## hexagonal La2O3, complex of a La vacancy and a H interstitial defect (V_{La}–H_{i}), charge -2, C1 but nearly Cs symmetry
RPBE at r2SCAN's lattice results
hydrogen–oxygen bond distance in the defect center: 0.973 Å